Simulation summary

HN(CH₃)₂(a) → N(CH₃)₂(a) + H(a) on the Rh(111) facet by rev-vdW-DF2 (remark: this method missed its lab check) → energy barrier for the surface reaction from the adsorbed initial state 1.21 eV, saddle-point energy with respect to the gaseous reactant -0.19 eV
formation of SiHF(GeH₃)(SiH₃) and GeH₄ from HF and SiH(GeH₃)₂(SiH₃) in aqueous solution, undissociated molecules at 1 mol/L in pure water, no explicit solvent by LC-ωPBE-D3(BJ)/SMD//B3LYP-D4 (remark: checked against only a few measurements; the continuum hydrates HF too weakly) → reaction free energy at 25 °C -68.8 kJ/mol
HfO₂ on SiO₂/Si(001), mean line of the regular Si atoms inside the amorphous SiO2 on the channel's lower face in a stack by r2SCAN ΔSCF on HSE06 geometries (remark: one small model of the interface; includes this model's interface dipole) → binding-energy separation between the Si 2p core level and the VBM of Si (calibrated with one measured line) 103.29 eV
chlorine substituted for silicon at the (131) twin boundary in C54-structured TiSi₂, one solute atom per 0.73 nm², with a the shortest axis and c the longest by RPBE (remark: not checked against measurements) → effect of solute on work of separation, per solute atom, Rice-Wang (positive = cohesion-enhancing, negative = embrittling), without solute rearrangement to other surface sites -2.91 eV
the reaction CH3C(C)C(CH)CH3* → CH3C(C)C(C)CH3* + H* on Ru(10-11) by harmonic transition-state theory on RPBE//rev-vdW-DF2 → log10(k1/s⁻¹), forward step, T = 200 °C 10.1, log10(k1/s⁻¹), forward step, T = 300 °C 10.7, log10(k1/s⁻¹), forward step, T = 400 °C 11.1, base-10 logarithm of the per-site reverse rate constant in s⁻¹ at 300 °C and unit coverages 5.6
amorphous Ga2O3, Ga atom (with a share of the trapped electrons; neighbours O at 1.90 and 1.95 Å; H at 1.68 Å; nearest metal Ga at 2.47 Å; 1.2 Å from the defect) at an O vacancy holding one H (charge -1; as H on metal; the missing O was bonded to 4 Ga; nearest metals Ga at 1.2 Å, Ga at 1.5 Å, Ga at 3.2 Å, Ga at 3.4 Å and Ga at 3.4 Å) by r2SCAN ΔSCF (remark: not checked against measurements; a learned potential made the glass; metals trap two of the electrons, and in HSE06 such forms are almost never as stable as charge +1; without the cell's charged background, about 0.2 eV higher per unit of positive charge) → Ga 2p core-level binding energy shift relative to the Ga average in the defect-free film -0.02 eV
α-Al₂O₃ (R-3c), missing Al atom (v_Al), charge +2, spin 3/2, about C1 symmetry, nucleus: O with 1 O at 1.48 Å and 2 Al at 2.07 to 2.08 Å, 2.71 Å from the atom with the most spin by r2SCAN on HSE06 geometries (remark: a lower, rearranged state exists; the state is in doubt; in a test radical the isotropic part was over 25% off the all-electron value) → isotropic hyperfine parameter a for ¹⁷O -7.81 MHz, anisotropic part b of the ¹⁷O hyperfine interaction (A∥ = a_iso + 2b) -3.76 MHz
B2 Zr1 (P6/mmm), Al at the B position (Al_B), rich limits set by the pure elements or spontaneous vacancies, ignoring other compounds by optB86b-vdW on r2SCAN geometries (remark: not checked against measurements; may not be converged with the cell's size) → dissolution energy of Al from bulk Al (Zr-rich) 1.77 eV, dissolution energy of Al from bulk Al (B-rich) 3.35 eV
α-cristobalite SiO₂(101) with 2.4 trimethylsilyl-capped oxygen atoms and 2.4 OH groups per nm², band of the symmetric C-H stretch of CH3 bonded to Si (12 modes per cell), 1.6 nm² cell by rev-vdW-DF2 (remark: not checked against measurements; one of several forms of this termination) → IR intensity per cell with the field normal to the surface 18 km/mol
amorphous In-Ga oxide (In:Ga = 1:2), Ga atom (bonded to 4 O; 3.49 Å from the defect) at interstitial H (charge +1; as a hydroxyl; nearest metals Ga at 2.4 Å, Ga at 2.5 Å, In at 2.6 Å, In at 2.9 Å and In at 3.1 Å) by r2SCAN (remark: not checked against measurements; a learned potential made the glass; without the cell's charged background, about 0.2 eV higher per unit of positive charge; with the core hole its sign may differ) → initial-state Ga 1s binding energy relative to the average for gallium in the defect-free film 0.24 eV, initial-state Ga 1s core-level binding energy shift relative to the same atom in the defect-free structure -0.01 eV
ZnInGaO4 (R3m), Pb on Zn's site, with the pure elements as reservoirs by r2SCAN with HSE06 band edges (remark: not checked against measurements) → formation energy (EF = Eg/2) 1.24 eV, favored charge state for the Fermi level at the gap center 2 e
oxygen vacancy in 3:1:2 amorphous In-Ga-Zn oxide (In:Ga:Zn cation ratio), mean over O sites bonded to 1 In + 2 Zn by r2SCAN (remark: a learned potential made the glass; not checked against measurements) → relative energy with respect to the average oxygen site, charge +2 0.06 eV
c-Si, interstitial Ti atom (Tiᵢ), charge +2, spin 1, about C3v symmetry, nucleus: Si with 4 Si at 2.34 to 2.42 Å and 1 Ti at 2.51 Å, 2.51 Å from the atom with the most spin by HSE06 → integrated spin magnetization in the atom's Voronoi volume 0.058 electrons, s-orbital spin population in the atom's PAW sphere -0.001 electrons, p-orbital spin population in the atom's PAW sphere 0.008 electrons, atomic d spin population ρd (PAW sphere) 0.004 electrons
C2 Lu2 Re1 (Pnma), r2SCAN structure, axes b < a < c by r2SCAN → ballistic conductance per unit area across the (111) plane 0.320 ×10¹⁵ S/m²
bare NiSi(010), in the setting Pnma, whose b is the shortest axis, surface Ni atom (bonded to 4 Si, and to In of the adsorbate; 0.1 Å below the adsorbate-free surface's top heavy atom; one of 2 alike) beside reacted InMe3 (split into CH3In (on Ni and Si) and 2 × CH3 (on Si)), coverage 0.89 per nm² by r2SCAN ΔSCF on r2SCAN+rVV10 geometries (remark: its lab check passed, but had no case like this; the thin slab distorts; the surface is metastable, as it has a lower form; other products may be lower) → Ni 2p3/2 relative binding energy (substrate line set to zero) -0.84 eV, initial-state term of ΔEB(Ni 2p3/2) relative to the substrate line -0.83 eV, final-state component of the Ni 2p3/2 CLS (referenced to the substrate line) -0.01 eV
Si-H bond cleavage in SiH₂(GeH₃)-H (SiGe cluster model) by aqueous HF, 3 further explicit waters, etchant at 1 mol/L, associative path by ωB97M-V/SMD//B3LYP-D4 (remark: this method missed its lab check) → ΔE_elec of the reactant complex vs. separated reactants -16.3 kJ/mol, relative electronic energy of TS1 (Si–F formation and 2 H transfers, separated reactants taken as zero) 34.1 kJ/mol, electronic energy of the adduct intermediate relative to the separated reactants 32.3 kJ/mol, electronic energy of TS2 (Si–H bond cleavage and H transfer) relative to separated reactants 44.4 kJ/mol, electronic energy of the product complex relative to the isolated reactants -66.5 kJ/mol
the gas-phase dissociative electron attachment e⁻ + SiH3(StBu) → SiH2(StBu)⁻ + H by CCSD(T)//ωB97X-D3(BJ) (remark: not checked against measurements) → thermochemical threshold Eth(0 K) 2.04 eV
Nb (Im-3m), substitutional P (P_Nb) by r2SCAN + defect scattering theory → Δρ0/c in the dilute limit 5.10 μΩ cm per at.%
polar orthorhombic (Pca21) HfO2 with Zr on 50% of the cation sites, with the dopants filling adjacent cation planes in turn, normal to the polar phase's a axis, stress-free, Hf16Zr16O64 cell, single domain, axis 1 the long one and 3 along the polarization as counted from fluorite by r2SCAN+rVV10 (remark: not checked against measurements) → e33 -1.53 C/m2, e31 -1.60 C/m2, e32 -1.67 C/m2, e15 -0.24 C/m2, e24 0.68 C/m2
gas-phase reaction Ge(OiPr)2 → Ge(OH)(OiPr) + propene by r2SCAN-D4//PBE0-D3(BJ) (remark: not checked against measurements) → reaction enthalpy at 298 K 64.6 kJ/mol
Cd1 Te1 (F-43m), interstitial He atom at a coherent twin interface on the (111) plane, a rotation twin, charge 0 by r2SCAN → QTAIM charge of He at the energetically most favorable site in the fault -0.05 e, nearest-neighbor distance of He at the most stable fault site 2.985 Å, Bader charge of He far from the fault -0.05 e, distance between He and its closest neighboring atom, far from the fault 2.889 Å, relaxation volume at a bulk-like site far from the fault plane 3.8 Å^3
clean W(100), one impact of a neutral 25 eV He atom, incident along the normal, on a line that passes 0.46 Å from W at the top and 1.80 Å from W 1.5 Å below the top, slab at 0 K, depths below the host's highest atom, negative above it by r2SCAN molecular dynamics (remark: one trajectory, not a mean) → substrate kinetic energy Ek at 13 fs 1.39 eV, substrate kinetic energy Ek at 16.9 fs 1.37 eV, substrate kinetic energy Ek at 20.8 fs 1.31 eV, substrate kinetic energy Ek at 22.7 fs 1.26 eV, substrate kinetic energy Ek at 26.6 fs 1.16 eV, substrate kinetic energy Ek at 72.3 fs 0.52 eV
Cd1 Ge1 Li2 (Fm-3m), r2SCAN structure by LAK + Boltzmann transport with a constant mean free path (remark: not checked against measurements; the lattice has imaginary phonons at 295 K in one or more functionals) → orbital contribution to the transverse MR ratio (3-axis avg., B·λ = 100 T·nm) 1.8 %, orbital contribution to the transverse MR ratio (3-axis avg., B·λ = 1000 T·nm) 37 %, orbital contribution to the longitudinal magnetoresistance at Bλ = 100 T nm, averaged over x, y and z 1.4 %, orbital contribution to the longitudinal magnetoresistance at Bλ = 1000 T nm, averaged over x, y and z 15 %
beta-Si₃N₄, Be at the Si position (Be_Si), charge -2, no free-carrier scattering, averaged over directions by HSE06 (partly with r2SCAN force constants) + T-matrix and Boltzmann transport (remark: the same calculation in r2SCAN missed its lab check on dopants that give free carriers; the defect's scattering is probably a little low; the change in the bonds probably reaches beyond the atoms calculated; this method makes the pure crystal's conductivity far too high; a defect's relative effect may be much too large) → defect concentration for a 10% reduction in lattice thermal conductivity at room temperature 3.4e+19 per cm³, defect concentration for a 50% reduction in lattice thermal conductivity at room temperature 5.8e+20 per cm³
rutile TiO₂, Al–vacancy complex (Al_Ti–v_O), charge 0, spin 1/2, about C1 symmetry, nucleus: Ti with 6 O at 1.99 to 2.08 Å, with the most spin by PBEsol on HSE06 geometries (remark: hardly checked against measurements for such a metal; much of the isotropic part may be the PAW potential's error; the orbital term is left out, and may be large) → isotropic HFCC of titanium-47 13.7 MHz
a-HfO₂ between two TiN(001) contacts (5.2 extra O/nm²), Hf atom (bonded to 6 O at 1.98 to 2.21 Å; 2.1 Å from the defect's centre; 5.4 Å into the amorphous HfO2 from the electrode's outer plane) at an O vacancy (4.2 Å into the amorphous HfO2 from the electrode's outer plane) in a stack by PBEsol ΔSCF on r2SCAN geometries (remark: atoms' shifts narrowly missed their lab check; one small model of the interface; the stack has a lower, rebuilt form; includes a wider rearrangement of the stack; the oxide's binding energies are probably too high) → Hf 4f binding-energy shift from gaseous HfF₄ (Fermi-level reference for the solid, vacuum-level reference for the gas) -8.91 eV
Cl-loss channel forming HfH⁻ in DEA to gaseous HfHCl by PBE0-D3(BJ)//ωB97X-D3(BJ) (remark: not checked against measurements) → thermochemical threshold Eth(0 K) 4.80 eV
decomposition of surface-bound C₂H₅ to C₂H₄* and H* on Ru/Si-terminated CsCl-type RuSi (110) by r2SCAN+rVV10//rev-vdW-DF2 (remark: not checked against measurements) → reaction energy with each species adsorbed separately -0.10 eV
Ti-site Nb dopant at a head-to-tail 90° domain wall on the (101) plane of tetragonal PbTiO₃, charge +1, defect at (0.5, 0.5, 0.5) of the non-polar parent's cell, one defect per 89 Å² of wall by PBEsol on r2SCAN+rVV10 geometries (remark: not checked against measurements; the periodic cell distorts the wall's potential step; uncorrected for its images' field, which can attract the wall) → Eb to the domain wall (positive if attractive) 0.063 eV, abs(ΔE) between the two domains 0.003 eV
BF3 adsorbed on TiN(111), with a full layer of O in the places of the next N, and H on one O in three, coverage 1.08 per nm², intact by r2SCAN+rVV10 (remark: not checked against measurements; an idealized termination) → adsorption energy (negative if bound) -1.49 eV
wurtzite AlN co-doped with Be (8.33% of cation sites) and Ge (8.33% of cation sites), stress-free, one quasi-random Al40Be4Ge4N48 cell by r2SCAN+rVV10 → ε⊥(0) relative to c at fixed strain 8.24, c-axis static dielectric constant, strain-clamped 9.74
P21/c Hf₀.₅Zr₀.₅O₂ co-doped with 6.25% La and 6.25% Al on the cation sublattice, charge-compensated by vacancies on 3.12% of O sites, stress-free, one quasi-random Hf14Zr14La2Al2O62 cell by r2SCAN+rVV10 → ⟨ε^S⟩, static relative permittivity 20.2, smallest eigenvalue of the static εr tensor at zero strain change 17.3, ε2^S (static, ε1^S ≤ ε2^S ≤ ε3^S, principal values) 20.2, highest principal static k value at fixed strain 23.1